| Crystal | Space group | Method | Result |
|---|---|---|---|
| SrCa3Ag6In2 | R3m | PBEsol | C33 98.14 GPa; C44 19.85 GPa; Poisson's ratio (Voigt–Reuss–Hill average) 0.327; longitudinal sound velocity vl (polycrystalline) 3.689 km/s; polycrystalline transverse sound velocity 1.869 km/s; Debye characteristic temperature from elastic data 220.5 K |
| Mg2Zn4Se5Te | P3 | PBEsol | C33 95.29 GPa; C44 17.59 GPa; highest zone-center phonon frequency of the computed cell 288.3 1/cm; Poisson's ratio (Voigt–Reuss–Hill average) 0.332; longitudinal sound velocity vl (polycrystalline) 4.212 km/s; polycrystalline transverse sound velocity 2.111 km/s |
| LaSi2NbO8 | I-4m2 | PBEsol | C33 434.4 GPa; C44 53.85 GPa; Poisson's ratio (Voigt–Reuss–Hill average) 0.339; longitudinal sound velocity vl (polycrystalline) 7.485 km/s; polycrystalline transverse sound velocity 3.696 km/s; Debye characteristic temperature from elastic data 542.8 K |
| MgPd5Se | P4/mmm | PBEsol | C33 201.4 GPa; C44 67.81 GPa; Poisson's ratio (Voigt–Reuss–Hill average) 0.335; longitudinal sound velocity vl (polycrystalline) 4.854 km/s; polycrystalline transverse sound velocity 2.418 km/s; Debye characteristic temperature from elastic data 323.3 K |
| ordered Mg0.5Zn0.5Se | R-3m | LDA | C33 140.2 GPa; C44 48.99 GPa; Poisson's ratio (Voigt–Reuss–Hill average) 0.250; longitudinal sound velocity vl (polycrystalline) 5.117 km/s; polycrystalline transverse sound velocity 2.955 km/s; Debye characteristic temperature from elastic data 365.3 K |
| Zr2PdSi2 | P4/mbm | PBEsol | C33 244.7 GPa; C44 126.0 GPa; Poisson's ratio (Voigt–Reuss–Hill average) 0.257; longitudinal sound velocity vl (polycrystalline) 6.489 km/s; polycrystalline transverse sound velocity 3.711 km/s; Debye characteristic temperature from elastic data 481.3 K |
| ZrCu2Al | P63/mmc | PBEsol | C33 247.6 GPa; C44 72.49 GPa; Poisson's ratio (Voigt–Reuss–Hill average) 0.273; longitudinal sound velocity vl (polycrystalline) 5.966 km/s; polycrystalline transverse sound velocity 3.336 km/s; Debye characteristic temperature from elastic data 448.1 K |
| bismuth copper oxytelluride | P4/nmm | PBEsol | C33 94.55 GPa; C44 22.58 GPa; Poisson's ratio (Voigt–Reuss–Hill average) 0.337; longitudinal sound velocity vl (polycrystalline) 3.573 km/s; polycrystalline transverse sound velocity 1.770 km/s; Debye characteristic temperature from elastic data 221.6 K |